First-principles data

With r2SCAN+rVV10, we obtain for La3GaBr3 (space group Pm-3m) a ΔHf of -1.61 eV per atom.
Calculations on MoPtO4 (space group C2/c) with r²SCAN yield a ΔHf of -1.50 eV per atom.
With r²SCAN, we obtain for RhCo3 (space group Pm-3m) a ΔHf of 0.00 eV per atom.
With r2SCAN+rVV10, we obtain for SnP2S (space group Pmn2_1) a ΔHf of -0.20 eV per atom.